Computed values

Q: What does r2SCAN give for CaCo2Ge2 [I4/mmm]?
A: The formation energy is -0.40 eV/atom.

Task: estimate the r2SCAN result for CoPt<sub>2</sub> [P-3m1, no. 164].
Answer: formation energy -0.07 eV/atom

Task: estimate the r2SCAN result for ordered In<sub>0.375</sub>Ga<sub>0.125</sub>Al<sub>0.5</sub>As [P-4, no. 81].
Answer: formation energy -0.51 eV/atom

Q: What does r2SCAN give for B<sub>6</sub>BaNaSe [C222<sub>1</sub>, no. 20]?
A: The formation energy is -0.64 eV/atom.